Calculated properties

Sc3TlB [Pm-3m], r2SCAN structure by LAK → ballistic conductance per unit area across the (001) plane 0.416 ×10¹⁵ S/m², ballistic conductance per unit area across the (110) plane 0.396 ×10¹⁵ S/m², ballistic conductance per unit area across the (111) plane 0.391 ×10¹⁵ S/m²
SO₂(ads) on Si₀.₅Ge₀.₅(100)-(2×1)-H, with two H per dimer, one on each atom, intact molecule, surface coverage 0.82 nm^-2 by r2SCAN+rVV10 (remark: one random arrangement of the alloy) → net Bader charge of the adsorbate -0.10 e, ΔE_vac on adsorption 0.12 eV
aqueous equilibrium [Bi(H2O)8]³⁺ + C2H4O7P2⁴⁻ ⇌ [Bi(C2H5O7P2)(OH)(H2O)4]⁻ + 3 H2O, ligand, in any protonation state: 1-hydroxyethane-1,1-diphosphonate by PBE0-D3(BJ)/SMD//B3LYP-D4 with 12 explicit outer waters (remark: the same calculation in ωB97M-V/SMD missed its lab check; the method's mean absolute error on like measurements is 2.2 log units) → log10 of the complex formation constant at 25 °C 23.3
reaction 5/2 AlH3(N(CH3)3)(g) + 1/3 [MoF5]3(g) → Mo(s) + 5/2 AlHF2(g) + 5/2 N(CH3)3(g) + 5/2 H2(g) by rev-vdW-DF2 (remark: this method missed its lab check, putting depositions too far uphill) → reaction energy (electronic) -4.10 eV, Gibbs reaction energy at 200 °C, all gases at 1 bar each -7.47 eV, Gibbs reaction energy at 300 °C, all gases at 1 bar each -8.11 eV, Gibbs reaction energy at 400 °C, all gases at 1 bar each -8.75 eV
gas-phase reaction AlH2Cl → AlCl + H2 by RPBE//PBE0-D3(BJ) (remark: not checked against measurements) → enthalpy change for the reaction at 298 K 50.0 kJ mol⁻¹
InGaZnO₄ quenched into the amorphous state at 3 K ps⁻¹, In atom (bonded to 6 O; 3.11 Å from the defect) at an O vacancy holding two H (charge 0; as two H on metals; the missing O was bonded to 2 In and 1 Ga; nearest metals Ga at 1.9 Å, In at 2.0 Å, In at 2.5 Å, Zn at 3.1 Å and Ga at 3.4 Å) by HSE06 on r2SCAN geometries (remark: such values missed their lab check, which had only other elements; a learned potential made the glass) → C_Q(¹¹⁵In) 225 MHz
a-SiO₂ (4.1 OH/nm²), reaction O-H* + Hf(OtBu)4 → O-Hf(OtBu)3* + tBuOH (Hf(OtBu)4 = tetrakis(tert-butoxo)hafnium) at a full inhibitor layer of trimethoxy(propyl)silane (bound by Si(nPr)(OMe)3 + H* → SiC5H13O2* + CH4O; 2.8 per nm²), 1.45 nm² surface unit cell, gas-phase pressure of 10 Pa by transition-state theory on rev-vdW-DF2//r2SCAN+rVV10 (remark: not checked against measurements; from a constrained structure, not a true saddle; one patch of a glass that a learned potential made; the final products' energy is unknown; the slab has a lower form; with estimated vibrations) → log10 of net reaction events per site per second at 150 °C, disregarding competing reactions -60.1, log10 of net reaction events per site per second at 250 °C, disregarding competing reactions -50.2, log10 of net reaction events per site per second at 350 °C, disregarding competing reactions -43.5
MeOH adsorbed on amorphous HfO2 with 6.7 F per nm², intact molecule, surface coverage 0.84 nm^-2 by HSE06-D3//r2SCAN+rVV10 (remark: not checked against measurements; one small patch, and a learned potential made the glass; the surface is metastable, as it has a lower form; a bond of the surface opens) → Ead (negative values indicate attraction to the surface) -1.46 eV
TiO₂ in the rutile structure with La on 1 of the Ti sites and H on 1 of the interstitial sites in 8 formula units, lowest-energy ordering found, stress-free lattice, symmetry P1, ideal rutile axes chosen so that a ≤ b, single domain, mechanically clamped response at 0 K by DFT-PBEsol (remark: the same calculation in r2SCAN+rVV10 missed its lab check; the rutile cell is partly reconstructed; undoped rutile TiO2 comes out much too soft) → lowest principal static dielectric constant 15.5, intermediate principal value of the static permittivity tensor 51.2, largest principal component of the total (electronic + ionic) static dielectric tensor 53.5
a single Ir adatom at an A step (with a square microfacet), with Ag in every second site of its edge, of Ir(111) by DFT-PBEsol (remark: the same calculation in r2SCAN+rVV10 missed its lab check on metal adatoms; the adatom is metastable, as it's lower once it enters or rearranges the surface; the added element's arrangement is assumed) → adatom adsorption energy at the lower step edge, referenced to the isolated atom (negative if bound) -7.466 eV
R3m InGaZnO₄ with 25% of the In atoms replaced by Zr (3.1×10²¹ cm⁻³), gallium and zinc occupying different crystal layers, neutral dopant superlattice, r2SCAN cell parameters of the undoped host, SOC excluded by HSE06 on r2SCAN geometries (remark: this method missed its lab check; the Fermi level is uncertain) → Fermi level relative to the valence band maximum 4.841 eV, energy upshift ΔE of the fundamental absorption edge 1.852 eV
the gas-phase protolysis HfF4 + HCOOH → Hf(HCOO)F3 + HF by PBE0-D3(BJ)//ωB97X-D3(BJ) (remark: the same calculation in ωB97M-V missed its lab check on transition metals' reaction enthalpies) → molar reaction enthalpy ΔrH at T = 298 K 12.8 kJ mol⁻¹
reaction Ni(iPr-amd)* → Ni(CH3CH(CH3)NC(CH2)NCH(CH3)CH3)* + H* on Ni/Si-terminated NiSi(111), iPr-amd: N,N'-diisopropylacetamidinate by optB88-vdW//rev-vdW-DF2 (remark: this method puts whole depositions too far uphill) → ΔrE for separately adsorbed species 0.09 eV
amorphous Al2O3 with 7.2 OH per nm², reaction [C5H7O2]* + WCl5 → Cl* + [C5H7O2]WCl4 at a full inhibitor layer of acetylacetone (enol) (bound by Hacac + OH* → C5H7O2* + H2O; 3.6 per nm²), 1.11 nm² cell by r2SCAN+rVV10 (remark: not checked against measurements; from a constrained structure, not a true saddle; one patch of a glass that a learned potential made; the slab has a lower form; the true top may be higher) → saddle-point energy relative to the isolated reactants 2.39 eV, activation energy from the adsorbed state 3.06 eV
amorphous In-Zn oxide (In:Zn = 1:2), O atom (bonded to 1 In and 3 Zn; 2.93 Å from the defect) at an O vacancy holding two H (charge +2; as one H on metal and a hydroxyl; the missing O was bonded to 2 In and 2 Zn; nearest metals Zn at 1.9 Å, In at 2.0 Å, In at 2.3 Å, Zn at 3.0 Å and Zn at 3.5 Å) by DFT-r2SCAN (remark: not checked against measurements; a learned potential made the glass; without the cell's charged background, about 0.2 eV higher per unit of positive charge; with the core hole its sign may differ) → initial-state oxygen 1s core-electron binding energy minus its mean value in the film without defects -0.05 eV, initial-state O 1s core-level binding energy shift relative to the same atom in the defect-free structure 0.23 eV
hexagonal zirconium boride (ZrB₂) [P6/mmm], Co diffusion by exchange with a vacancy, on the Zr sublattice, in a pair with one Zr vacancy by PBEsol on r2SCAN geometries (remark: not checked against measurements; an upper bound; a lower path may be missing; activation energies built on it missed their lab check) → migration barrier within the (001) plane 4.45 eV, highest transition-state energy among the impurity hops, referenced to the ground-state impurity–vacancy complex 1.57 eV
amorphous In-Ga-Zn oxide (In:Ga:Zn = 3:2:1), In atom (neighbours O at 2.06, 2.08, 2.18 and 2.36 Å; H at 1.73 Å; nearest metal Zn at 2.93 Å; 1.73 Å from the defect) at an O vacancy holding two H (charge 0; as two H on metals; the missing O was bonded to 2 In and 1 Zn; nearest metals In at 2.0 Å, Zn at 2.3 Å, In at 2.4 Å, Ga at 2.8 Å and Ga at 3.4 Å) by r2SCAN ΔSCF (remark: not checked against measurements; a learned potential made the glass) → In 3d BE shift vs. mean In BE of the defect-free film -0.11 eV
vitreous Si₄O₅N₂, one N2 molecule, at one cell's bottleneck, in a ring of 6 Si, 3 N and 3 O atoms, centred 2.06 Å from the nearest atom of the undisturbed glass, closest contact N to N 2.38 Å by PBE0-D3(BJ) on r2SCAN+rVV10 geometries (remark: not checked against measurements; a learned potential made the glass) → permeation barrier (highest point on the lowest-barrier path through the glass, relative to the free gas) 2.64 eV, diffusion energy barrier ΔE_diff (top of the easiest pathway through the glass, with the lowest-energy site as zero) 2.71 eV
an isolated pair of neutral Cu and Pd atoms, lowest electronic state found, spin-unrestricted by scalar-relativistic r2SCAN → ⟨S²⟩ value at R = 2.2 Å 0.76
amorphous InGaZnO_x (In/Ga/Zn molar ratio 5/1/6), Zn atom (bonded to 4 O; to 5 O without the defect; 3.43 Å from the defect) at interstitial H (charge -1; as a hydroxyl; nearest metals In at 2.2 Å, Zn at 2.4 Å, Zn at 2.5 Å, In at 2.5 Å and In at 2.9 Å) by LAK on r2SCAN geometries (remark: such values missed their lab check; a learned potential made the glass; metals trap two of the electrons, and in HSE06 such forms are almost never as stable as charge +1; includes a lasting rearrangement of the glass) → C_Q (e²qQ/h) of ⁶⁷Zn -16.9 MHz
gas-phase silylation reaction WOF₄ + Si₂H₆ → WO(SiH₃)F₃ + SiH₃F by CCSD(T)//ωB97X-D3(BJ) (remark: not checked against measurements) → molar reaction enthalpy ΔrH at T = 298 K -3.4 kJ mol⁻¹
diamond cubic Si, interstitial O (Oᵢ) diffusion, path: the lowest for long-range travel, charge 0 by DFT-r2SCAN (remark: a doubtful electronic state; a loosely converged saddle) → migration energy barrier 2.53 eV
cleavage of iodine from surface-bound AlClI, with AlCl and I both staying adsorbed, on θ-CuAl₂(001) terminated by aluminum by optB88-vdW//rev-vdW-DF2 (remark: the same calculation in rev-vdW-DF2 missed its lab check; the saddle has no imaginary mode on a rigid slab) → activation energy from the adsorbed reactant 0.32 eV
substitutional Mg at the Al site 2.2 Å below the Al/Rh-terminated RhAl(110) surface by RPBE on rescaled rev-vdW-DF2 geometries (remark: the same calculation in rev-vdW-DF2 missed its lab check on pure metals) → substitution energy of Mg for Al relative to bulk Mg and bulk Al 0.98 eV, E_seg (vs. equivalent site 4.3 Å deep, negative when this site is preferred) 0.19 eV